Relaxed structures from a DFT study of interstitial Si in Al7BN8 (Cm)

They can include metastable forms and reference structures, such as a clean host or a free molecule. Learned potentials proposed many of the starting structures, and made any amorphous part.

A periodic cell (Al42B6N48Si, net moment 2 μB), relaxed in DD-RSH-CAM with forces of up to 0.23 eV/Å left:
97
Lattice="9.7657 0 0.0055 4.8829 -9.1373 0.0027 -0.0177 0 -10.5579" pbc="T T T"
Al 4.994 -6.09 -10.546
Al 9.721 -6.131 -10.531
N 12.895 -6.1 -10.524
Al 4.859 -3.078 -10.54
N 7.998 -3.072 -10.515
Al 9.872 -3.079 -10.509
N 3.123 -0.002 -10.546
Al 5.01 -0.017 -10.531
Al 9.759 -0.032 -10.543
Al 7.346 -7.551 -9.84
N 10.465 -7.628 -9.685
Al 12.31 -7.617 -9.663
Al 2.476 -1.511 -9.651
N 5.479 -7.646 -9.642
N 5.494 -4.569 -9.62
Al 7.382 -4.581 -9.617
N 10.337 -4.628 -9.607
Al 12.224 -4.64 -9.617
N 5.465 -1.569 -9.631
Al 7.346 -1.578 -9.645
N 10.36 -1.526 -9.601
N 8.261 -6.659 -8.389
Al 10.028 -7.555 -7.904
Al 4.941 -4.589 -7.852
B 7.913 -7.878 -7.756
Al 4.964 -7.629 -7.845
N 12.805 -7.515 -7.782
N 3.039 -4.769 -7.781
Al 9.764 -4.62 -7.837
N 3.034 -1.625 -7.793
N 7.855 -1.625 -7.792
Al 9.735 -1.638 -7.849
Al 4.97 -1.532 -7.847
N 7.861 -4.232 -7.739
N 5.538 -6.101 -6.987
N 10.656 -6.081 -6.966
B 12.242 -6.102 -6.965
Al 7.351 -5.847 -6.969
N 10.393 -3.107 -6.969
N 5.666 -3.044 -6.988
B 7.309 -2.992 -7.001
N 5.537 -0.004 -6.977
Al 2.459 -3.202 -6.942
Si 2.39 -0.213 -6.895
N 0.617 -0.126 -6.944
Al 7.383 -0.006 -6.949
N 12.76 -6.125 -5.365
N 7.842 -3.032 -5.366
Al 4.879 -6.121 -5.264
N 8.009 -6.09 -5.268
Al 9.735 -3.081 -5.25
Al 9.892 -6.115 -5.245
N 3.103 -3.102 -5.222
Al 4.985 -3.069 -5.239
Al 0.034 -0.055 -5.168
N 2.983 -0.128 -5.208
Al 4.901 -0.028 -5.242
N 7.955 -0.023 -5.202
N 5.486 -7.63 -4.355
Al 7.365 -7.593 -4.364
N 5.487 -4.617 -4.354
Al 7.366 -4.594 -4.36
N 10.361 -7.655 -4.336
Al 12.238 -7.661 -4.329
Al 2.483 -4.589 -4.332
N 10.372 -4.576 -4.334
Al 2.463 -1.669 -4.252
N 10.352 -1.597 -4.304
N 5.473 -1.534 -4.325
Al 7.345 -1.519 -4.322
Al 4.954 -7.647 -2.567
Al 9.829 -7.622 -2.559
N 7.913 -4.689 -2.552
Al 4.943 -4.577 -2.575
Al 9.832 -4.609 -2.559
N 12.801 -7.767 -2.496
N 7.913 -7.51 -2.548
N 3.028 -4.469 -2.496
N 3.032 -1.714 -2.457
Al 4.952 -1.567 -2.547
Al 9.82 -1.546 -2.53
N 7.908 -1.415 -2.488
N 5.689 -6.104 -1.756
B 7.341 -6.063 -1.766
N 10.421 -6.115 -1.696
Al 12.256 -6.118 -1.678
B 2.452 -3.081 -1.677
N 5.539 -3.078 -1.695
Al 7.377 -3.074 -1.68
N 10.583 -3.078 -1.7
N 0.667 -0.023 -1.707
Al 2.505 -0.025 -1.719
N 5.708 -0.028 -1.728
B 7.342 -0.034 -1.704
N 7.843 -6.053 -0.302
N 2.972 -3.08 -0.096
N 7.889 -0.041 -0.124

A periodic cell (Al42B6N48Si, charge -1, net moment 1 μB), relaxed in DD-RSH-CAM with forces of up to 0.16 eV/Å left:
97
Lattice="9.7657 0 0.0055 4.8829 -9.1373 0.0027 -0.0177 0 -10.5579" pbc="T T T"
Al 4.994 -6.098 -10.553
Al 9.687 -6.153 -10.493
N 12.892 -6.106 -10.522
Al 4.876 -3.098 -10.525
N 7.986 -3.137 -10.48
Al 9.856 -3.1 -10.505
Al 5.004 -0.016 -10.505
Al 9.746 -0.047 -10.546
Al 7.313 -7.556 -9.853
N 5.45 -7.663 -9.655
Al 2.481 -1.515 -9.665
N 10.462 -7.635 -9.648
Al 12.302 -7.622 -9.649
N 5.5 -4.593 -9.611
N 10.346 -4.632 -9.609
Al 12.222 -4.642 -9.618
N 5.469 -1.581 -9.623
Al 7.352 -1.62 -9.629
N 10.363 -1.54 -9.614
Al 7.409 -4.729 -9.539
N 8.057 -6.455 -8.551
Al 9.759 -1.64 -7.852
B 8.062 -7.735 -7.79
Al 10.057 -7.665 -7.821
Al 4.973 -7.616 -7.849
N 12.812 -7.505 -7.772
N 3.039 -4.748 -7.784
Al 4.942 -4.585 -7.847
Al 9.748 -4.64 -7.84
N 3.039 -1.571 -7.814
N 7.888 -1.628 -7.79
Al 4.98 -1.532 -7.835
N 7.869 -4.197 -7.673
N 5.515 -6.092 -6.97
N 10.659 -6.092 -6.973
B 12.236 -6.098 -6.973
Al 7.329 -5.84 -6.966
Al 2.466 -3.163 -6.956
N 10.403 -3.111 -6.971
N 5.664 -3.045 -6.977
B 7.324 -2.976 -6.975
N 0.613 -0.109 -6.959
Si 2.406 -0.077 -6.991
N 5.643 -0.09 -6.925
Al 7.447 -0.022 -6.93
N 12.755 -6.117 -5.354
Al 4.87 -6.114 -5.256
N 7.996 -6.066 -5.258
Al 9.877 -6.121 -5.262
Al 9.737 -3.079 -5.254
N 7.843 -3.004 -5.339
N 2.984 -0.095 -5.267
Al 4.904 -0.025 -5.252
N 3.104 -3.09 -5.23
Al 4.985 -3.057 -5.236
Al 0.058 -0.052 -5.177
N 7.984 -0.017 -5.173
N 5.489 -7.625 -4.358
Al 7.369 -7.586 -4.39
N 5.479 -4.605 -4.351
Al 7.36 -4.576 -4.361
N 10.363 -7.652 -4.336
Al 12.237 -7.655 -4.325
Al 2.474 -4.578 -4.338
N 10.366 -4.579 -4.337
Al 2.473 -1.638 -4.287
N 10.364 -1.594 -4.307
N 5.466 -1.527 -4.305
Al 7.342 -1.506 -4.301
Al 4.946 -7.653 -2.574
Al 9.826 -7.626 -2.557
N 7.911 -7.53 -2.584
N 7.909 -4.69 -2.566
Al 4.933 -4.578 -2.576
Al 9.826 -4.622 -2.557
N 12.795 -7.773 -2.488
N 3.018 -4.47 -2.498
N 3.028 -1.711 -2.474
Al 4.948 -1.571 -2.532
Al 9.821 -1.556 -2.533
N 7.906 -1.429 -2.465
N 5.672 -6.111 -1.776
B 7.341 -6.081 -1.802
N 10.413 -6.124 -1.68
Al 12.246 -6.124 -1.671
B 2.449 -3.089 -1.683
N 5.537 -3.087 -1.687
Al 7.377 -3.104 -1.65
N 10.579 -3.086 -1.7
N 0.661 -0.029 -1.712
Al 2.501 -0.026 -1.731
N 5.701 -0.032 -1.713
B 7.335 -0.047 -1.686
N 7.833 -6.095 -0.383
N 2.982 -3.086 -0.104
N 7.879 -0.061 -0.113
N 3.134 -0.008 -0.001

A periodic cell (Al42B6N48Si, charge -2), relaxed in DD-RSH-CAM with forces of up to 0.12 eV/Å left:
97
Lattice="9.7657 0 0.0055 4.8829 -9.1373 0.0027 -0.0177 0 -10.5579" pbc="T T T"
N 12.88 -6.1 -10.517
Al 4.868 -3.103 -10.522
N 7.99 -3.131 -10.484
Al 9.864 -3.107 -10.496
Al 5.007 -0.037 -10.52
Al 9.65 -6.182 -10.405
Al 7.276 -7.685 -9.845
N 5.381 -7.677 -9.731
N 10.493 -7.682 -9.659
Al 2.481 -1.52 -9.665
Al 12.337 -7.627 -9.623
N 5.503 -4.597 -9.613
N 10.344 -4.629 -9.598
Al 12.208 -4.647 -9.605
N 5.468 -1.592 -9.622
Al 7.347 -1.618 -9.623
N 10.358 -1.54 -9.617
Al 7.42 -4.694 -9.531
N 8.502 -6.316 -8.435
B 7.817 -7.671 -7.937
Al 5.149 -7.606 -7.863
Al 9.906 -7.578 -7.891
N 12.882 -7.488 -7.763
N 3.043 -4.741 -7.786
Al 9.682 -4.733 -7.834
Al 4.944 -4.551 -7.841
N 3.036 -1.576 -7.815
N 7.871 -1.587 -7.781
Al 9.762 -1.636 -7.843
Al 4.955 -1.492 -7.84
N 7.791 -4.162 -7.672
N 10.452 -9.132 -6.952
B 12.263 -6.126 -6.975
N 5.514 -6.025 -6.957
Al 7.358 -5.886 -6.975
Al 2.442 -3.169 -6.967
N 10.372 -3.145 -6.983
N 5.642 -2.989 -6.971
B 7.278 -2.948 -6.985
N 0.68 -0.12 -6.963
Si 2.493 -0.012 -6.999
Al 12.292 -9.094 -6.949
N 10.708 -6.126 -6.941
Al 4.878 -6.101 -5.259
N 12.773 -6.116 -5.32
Al 9.729 -3.088 -5.263
N 7.839 -3.003 -5.321
N 8.031 -6.059 -5.248
Al 9.913 -6.115 -5.244
N 3.098 -3.097 -5.238
Al 4.978 -3.052 -5.236
N 3.013 -0.089 -5.239
Al 0.065 -0.045 -5.209
Al 4.918 -0.013 -5.237
N 7.976 -0.011 -5.19
N 5.496 -7.623 -4.366
Al 7.38 -7.579 -4.396
Al 7.369 -4.58 -4.352
Al 12.25 -7.653 -4.314
N 10.376 -7.648 -4.308
Al 2.478 -4.579 -4.33
N 5.486 -4.594 -4.341
N 10.37 -4.573 -4.313
Al 2.47 -1.64 -4.308
N 10.36 -1.593 -4.326
N 5.475 -1.523 -4.311
Al 7.35 -1.504 -4.307
Al 4.946 -7.66 -2.58
N 7.9 -7.532 -2.575
Al 4.931 -4.584 -2.574
Al 9.819 -1.572 -2.553
N 12.795 -7.777 -2.478
Al 9.817 -7.627 -2.535
N 7.904 -4.708 -2.536
Al 9.819 -4.638 -2.533
N 3.015 -4.483 -2.49
N 3.026 -1.739 -2.502
Al 4.944 -1.577 -2.541
N 7.906 -1.441 -2.473
N 5.666 -6.117 -1.779
B 7.319 -6.112 -1.763
Al 2.494 -0.056 -1.77
Al 12.223 -6.132 -1.651
B 2.448 -3.102 -1.686
N 5.532 -3.09 -1.686
Al 7.373 -3.108 -1.651
N 10.575 -3.091 -1.699
B 7.332 -0.056 -1.682
N 0.656 -0.048 -1.739
N 5.704 -0.045 -1.723
N 10.387 -6.134 -1.638
N 7.788 -6.144 -0.312
N 2.978 -3.097 -0.107
N 3.145 -0.074 -0.079
N 7.868 -0.08 -0.127
Al 4.997 -6.099 -0.004
Al 9.74 -0.068 -0.018

A periodic cell (Al42B6N48Si, charge -3, net moment 1 μB), relaxed in DD-RSH-CAM with forces of up to 0.19 eV/Å left:
97
Lattice="9.7657 0 0.0055 4.8829 -9.1373 0.0027 -0.0177 0 -10.5579" pbc="T T T"
Al 9.668 -6.165 -10.471
Al 4.868 -3.097 -10.52
N 7.981 -3.141 -10.466
Al 9.855 -3.092 -10.496
Al 5.001 -0.032 -10.511
Al 9.75 -0.04 -10.549
Al 7.36 -7.6 -9.788
N 5.458 -7.654 -9.678
N 10.47 -7.656 -9.662
Al 12.311 -7.622 -9.666
N 5.502 -4.595 -9.615
N 10.344 -4.629 -9.618
Al 12.219 -4.642 -9.647
N 5.47 -1.588 -9.61
Al 7.352 -1.624 -9.604
Al 2.485 -1.487 -9.638
N 10.361 -1.532 -9.603
Al 7.411 -4.733 -9.526
N 8.253 -6.361 -8.567
Al 5.038 -7.617 -7.854
Al 9.947 -7.649 -7.861
Al 9.696 -4.694 -7.855
B 7.951 -7.713 -7.831
N 12.844 -7.511 -7.812
N 3.038 -4.74 -7.828
Al 4.946 -4.576 -7.846
N 3.035 -1.585 -7.792
N 7.884 -1.613 -7.766
Al 9.762 -1.642 -7.836
Al 4.959 -1.515 -7.826
N 7.826 -4.187 -7.647
N 5.52 -6.067 -6.969
N 10.648 -6.118 -6.994
B 12.244 -6.116 -7.015
Al 7.361 -5.915 -6.963
Al 2.456 -3.187 -6.954
N 10.386 -3.141 -6.978
N 5.648 -3.021 -6.967
B 7.31 -2.966 -6.955
N 0.63 -0.118 -6.953
Si 2.443 -0.022 -7.003
Al 12.316 -9.116 -6.93
N 5.619 -0.052 -6.936
N 12.748 -6.118 -5.495
Al 4.849 -6.108 -5.257
Al 9.9 -6.12 -5.261
Al 9.741 -3.092 -5.253
N 7.843 -2.989 -5.326
N 12.857 -9.121 -5.16
N 8.018 -6.042 -5.231
N 3.092 -3.127 -5.216
Al 4.968 -3.055 -5.232
Al 0.053 -0.05 -5.186
N 2.998 -0.111 -5.245
Al 4.912 -0.015 -5.244
N 5.494 -7.629 -4.369
Al 7.379 -7.586 -4.411
N 5.48 -4.594 -4.35
Al 7.361 -4.566 -4.353
N 10.377 -7.649 -4.328
Al 12.274 -7.574 -4.279
Al 2.507 -4.662 -4.293
N 10.381 -4.582 -4.327
Al 2.472 -1.656 -4.29
N 10.358 -1.597 -4.31
N 5.47 -1.526 -4.304
Al 7.347 -1.487 -4.294
Al 4.909 -7.642 -2.587
Al 9.837 -7.628 -2.551
N 7.913 -7.521 -2.596
N 7.915 -4.693 -2.556
Al 4.895 -4.593 -2.581
Al 9.839 -4.625 -2.548
N 3.023 -1.684 -2.481
Al 4.938 -1.576 -2.53
Al 9.815 -1.555 -2.533
N 7.906 -1.47 -2.46
N 12.775 -7.908 -2.417
N 2.998 -4.347 -2.429
N 5.675 -6.114 -1.783
B 7.338 -6.101 -1.802
Al 12.271 -6.127 -1.765
N 10.418 -6.128 -1.67
B 2.457 -3.055 -1.668
N 5.531 -3.097 -1.685
N 10.563 -3.068 -1.688
N 5.695 -0.055 -1.707
B 7.345 -0.076 -1.673
N 0.655 -0.022 -1.723
Al 2.495 -0.009 -1.749
Al 7.372 -3.123 -1.642
N 7.816 -6.12 -0.381
N 2.978 -3.055 -0.079
N 7.883 -0.091 -0.088
Al 5.016 -6.103 -0.008
N 12.908 -6.106 -0.01
N 3.143 -0.027 -0.044

A periodic cell (Al42B6N48Si, charge -4), relaxed in DD-RSH-CAM with forces of up to 0.12 eV/Å left:
97
Lattice="9.7657 0 0.0055 4.8829 -9.1373 0.0027 -0.0177 0 -10.5579" pbc="T T T"
Al 5 -6.139 -10.476
Al 9.701 -6.117 -10.487
N 12.875 -6.124 -10.484
Al 4.914 -3.101 -10.525
Al 9.862 -3.091 -10.537
Al 9.727 -0.051 -10.534
N 3.127 -0.016 -10.499
Al 4.999 -0.02 -10.525
Al 7.403 -1.546 -9.799
Al 2.525 -1.535 -9.665
N 10.446 -1.549 -9.704
N 5.462 -7.706 -9.588
Al 7.363 -7.661 -9.551
N 10.356 -7.626 -9.597
Al 12.238 -7.623 -9.602
N 5.508 -4.597 -9.597
N 10.335 -4.615 -9.593
Al 12.213 -4.643 -9.585
Al 7.421 -4.519 -9.578
N 5.513 -1.568 -9.63
N 7.882 -3.346 -8.178
N 8.221 -0.876 -8.226
Al 4.869 -1.513 -7.854
Al 10.138 -1.493 -7.889
Al 4.883 -7.691 -7.815
Al 9.8 -7.619 -7.81
N 12.755 -7.394 -7.76
N 2.989 -4.803 -7.795
Al 4.904 -4.684 -7.814
N 2.967 -1.369 -7.826
N 7.904 -7.912 -7.713
Al 9.8 -4.577 -7.727
B 7.949 -2.092 -7.528
N 10.62 -6.146 -6.961
B 12.207 -6.101 -7.021
N 4.983 -3.081 -7.01
N 10.61 -3.027 -7.006
B 2.463 -0.055 -6.98
N 5.545 -0.027 -6.98
Al 12.259 -8.977 -6.927
Al 7.359 -6.271 -6.936
N 5.482 -6.221 -6.947
Al 2.727 -3.096 -6.937
N 0.865 -0.001 -6.941
Si 7.699 -3.966 -6.537
N 7.933 -2.253 -6.117
Al 9.817 -6.103 -5.25
N 12.757 -6.103 -5.335
Al 9.718 -3.152 -5.326
N 3.001 -0.121 -5.339
N 12.883 -9.039 -5.202
Al 4.87 -6.174 -5.225
Al 4.948 -3.136 -5.202
Al 0.086 -0.056 -5.227
Al 4.895 -0.065 -5.244
N 7.974 -6.311 -5.138
N 3.073 -3.11 -5.109
Al 7.436 -1.579 -4.416
N 5.494 -7.68 -4.294
Al 7.361 -7.74 -4.283
N 10.361 -7.675 -4.325
Al 12.228 -7.612 -4.317
N 5.428 -4.695 -4.272
Al 2.477 -4.606 -4.302
N 10.401 -4.634 -4.294
Al 2.44 -1.629 -4.317
N 5.519 -1.572 -4.35
N 10.337 -1.604 -4.338
Al 7.356 -4.721 -4.249
Al 9.814 -7.638 -2.553
Al 9.784 -4.635 -2.564
Al 4.975 -1.578 -2.577
Al 9.783 -1.569 -2.576
Al 4.933 -7.678 -2.54
N 12.787 -7.704 -2.497
N 7.913 -7.614 -2.46
Al 4.936 -4.625 -2.516
N 3.038 -1.709 -2.468
N 7.888 -1.286 -2.512
N 7.879 -4.922 -2.415
N 3.026 -4.477 -2.436
Al 7.405 -3.094 -1.894
B 12.236 -9.126 -1.727
N 5.673 -6.17 -1.671
N 10.4 -6.134 -1.653
B 2.461 -3.108 -1.7
N 5.551 -3.092 -1.71
N 10.597 -3.1 -1.72
N 0.648 -0.061 -1.697
Al 2.489 -0.073 -1.653
N 5.68 -0.024 -1.725
B 7.342 -6.172 -1.639
Al 12.238 -6.112 -1.64
N 12.732 -9.103 -0.211
N 8.027 -3.055 -0.162
N 7.835 -6.166 -0.105
N 3.022 -3.103 -0.08

A periodic cell (Al42B6N48Si), relaxed in DD-RSH-CAM with forces of up to 0.15 eV/Å left:
97
Lattice="9.7657 0 0.0055 4.8829 -9.1373 0.0027 -0.0177 0 -10.5579" pbc="T T T"
Al 9.711 -6.156 -10.49
N 12.875 -6.107 -10.528
Al 4.838 -3.083 -10.537
N 7.99 -3.094 -10.513
Al 9.868 -3.103 -10.497
Al 4.999 -0.032 -10.543
Al 7.258 -7.72 -9.929
Al 12.332 -7.698 -9.758
N 5.396 -7.687 -9.741
N 10.477 -7.65 -9.697
Al 2.46 -1.53 -9.678
Al 12.212 -4.665 -9.595
N 5.461 -4.582 -9.624
Al 7.347 -4.586 -9.62
N 10.339 -4.644 -9.585
N 5.461 -1.578 -9.631
Al 7.338 -1.598 -9.647
N 10.343 -1.534 -9.616
B 7.91 -7.766 -8.04
N 12.818 -7.82 -7.989
Al 4.896 -7.678 -7.932
Al 10.371 -7.457 -7.86
N 8.672 -6.603 -7.923
Al 9.736 -1.632 -7.856
Al 4.962 -1.512 -7.855
Al 9.683 -4.716 -7.836
Al 4.987 -4.597 -7.838
N 7.84 -1.694 -7.784
N 3.036 -1.526 -7.812
N 3.082 -4.7 -7.713
N 7.789 -4.258 -7.743
N 10.381 -9.104 -6.976
N 5.566 -6.167 -7.019
Al 2.435 -3.093 -6.953
N 10.363 -3.125 -6.997
N 5.647 -3.033 -6.987
B 7.282 -3.006 -7.027
N 0.665 -0.091 -6.976
Al 7.38 -0.082 -6.982
Al 7.387 -5.84 -6.871
Si 2.431 -0.08 -6.907
N 10.809 -5.943 -6.848
B 12.23 -5.698 -6.711
N 7.835 -3.043 -5.357
Al 4.924 -6.112 -5.272
N 12.811 -6.037 -5.334
Al 9.726 -3.077 -5.267
N 7.988 -6.075 -5.169
Al 9.869 -6.09 -5.207
N 3.09 -3.066 -5.234
Al 4.975 -3.054 -5.241
N 2.991 -0.071 -5.199
Al 0.037 -0.036 -5.208
Al 4.904 -0.004 -5.229
N 7.951 -0.009 -5.228
N 5.478 -7.623 -4.356
N 5.484 -4.598 -4.35
Al 7.354 -7.58 -4.306
N 10.372 -7.631 -4.332
Al 12.245 -7.64 -4.346
Al 7.358 -4.572 -4.304
N 10.364 -4.551 -4.303
Al 2.475 -4.522 -4.285
Al 2.453 -1.633 -4.284
N 10.346 -1.581 -4.34
N 5.472 -1.522 -4.338
Al 7.345 -1.517 -4.341
Al 4.937 -7.652 -2.572
Al 4.94 -4.581 -2.568
Al 4.939 -1.578 -2.561
Al 9.807 -1.565 -2.566
N 12.792 -7.757 -2.516
Al 9.831 -7.624 -2.548
N 7.91 -7.52 -2.508
N 7.902 -4.707 -2.497
Al 9.815 -4.612 -2.531
N 3.023 -4.47 -2.478
N 3.019 -1.75 -2.5
N 7.896 -1.443 -2.519
N 5.69 -6.111 -1.753
Al 2.489 -0.077 -1.773
N 0.654 -0.047 -1.751
B 7.332 -6.09 -1.714
N 10.398 -6.119 -1.674
Al 12.232 -6.121 -1.675
B 2.442 -3.096 -1.682
N 5.525 -3.08 -1.692
Al 7.363 -3.08 -1.672
N 10.575 -3.08 -1.696
B 7.323 -0.08 -1.73
N 5.697 -0.043 -1.75
N 7.826 -6.109 -0.203
N 7.859 -0.109 -0.216
N 2.956 -3.109 -0.087
N 3.147 -0.107 -0.094
Al 4.983 -6.102 -0.002
Al 9.732 -0.077 -0.041

A periodic cell (Al42B6N48Si), relaxed in HSE06:
97
Lattice="9.7657 0 0.0055 4.8829 -9.1373 0.0027 -0.0177 0 -10.5579" pbc="T T T"
Al 9.71 -6.155 -10.489
N 12.877 -6.106 -10.528
Al 4.838 -3.083 -10.538
N 7.992 -3.093 -10.511
Al 9.87 -3.104 -10.498
Al 5 -0.033 -10.544
Al 7.26 -7.719 -9.927
Al 12.334 -7.699 -9.764
N 5.396 -7.688 -9.739
N 10.477 -7.649 -9.699
Al 2.462 -1.53 -9.676
Al 12.217 -4.664 -9.591
N 5.465 -4.58 -9.626
Al 7.351 -4.587 -9.62
N 10.343 -4.644 -9.585
N 5.463 -1.58 -9.631
Al 7.34 -1.594 -9.647
N 10.344 -1.534 -9.615
B 7.909 -7.764 -8.034
N 12.812 -7.82 -7.992
Al 4.892 -7.679 -7.932
Al 10.38 -7.458 -7.861
N 8.679 -6.603 -7.919
Al 9.734 -1.632 -7.857
Al 4.96 -1.511 -7.856
Al 9.681 -4.718 -7.836
Al 4.993 -4.595 -7.84
N 7.838 -1.698 -7.783
N 3.035 -1.528 -7.814
N 3.089 -4.705 -7.714
N 7.787 -4.261 -7.745
N 10.374 -9.102 -6.976
N 5.563 -6.172 -7.02
Al 2.436 -3.096 -6.955
N 10.364 -3.125 -6.999
N 5.647 -3.031 -6.987
B 7.28 -3.006 -7.028
N 0.66 -0.09 -6.976
Al 7.374 -0.084 -6.983
Al 7.382 -5.845 -6.868
Si 2.429 -0.08 -6.905
N 10.811 -5.941 -6.846
B 12.233 -5.698 -6.712
N 7.832 -3.043 -5.358
Al 4.925 -6.113 -5.271
N 12.812 -6.036 -5.335
Al 9.723 -3.08 -5.269
N 7.983 -6.074 -5.165
Al 9.863 -6.09 -5.212
N 3.09 -3.067 -5.236
Al 4.975 -3.054 -5.242
N 2.988 -0.069 -5.191
Al 0.036 -0.036 -5.205
Al 4.9 -0.002 -5.229
N 7.948 -0.007 -5.231
N 5.476 -7.623 -4.354
N 5.484 -4.598 -4.35
Al 7.353 -7.58 -4.303
N 10.37 -7.629 -4.333
Al 12.244 -7.636 -4.347
Al 7.359 -4.567 -4.3
N 10.364 -4.552 -4.305
Al 2.475 -4.524 -4.283
Al 2.452 -1.635 -4.279
N 10.344 -1.583 -4.342
N 5.47 -1.52 -4.338
Al 7.344 -1.516 -4.342
Al 4.935 -7.651 -2.569
Al 4.938 -4.582 -2.568
Al 4.938 -1.576 -2.56
Al 9.807 -1.569 -2.565
N 12.791 -7.757 -2.517
Al 9.829 -7.627 -2.547
N 7.91 -7.516 -2.505
N 7.902 -4.708 -2.493
Al 9.815 -4.613 -2.531
N 3.023 -4.466 -2.476
N 3.02 -1.753 -2.493
N 7.896 -1.439 -2.521
N 5.692 -6.111 -1.755
Al 2.492 -0.075 -1.777
N 0.655 -0.047 -1.752
N 5.699 -0.043 -1.751
B 7.331 -6.087 -1.715
N 10.399 -6.12 -1.673
Al 12.236 -6.12 -1.678
B 2.442 -3.098 -1.68
N 5.528 -3.08 -1.692
Al 7.367 -3.075 -1.672
N 10.575 -3.082 -1.697
B 7.324 -0.081 -1.733
N 7.827 -6.105 -0.203
N 7.86 -0.111 -0.222
N 2.955 -3.108 -0.087
N 3.148 -0.108 -0.093
Al 4.987 -6.101 -0.004
Al 9.733 -0.08 -0.041
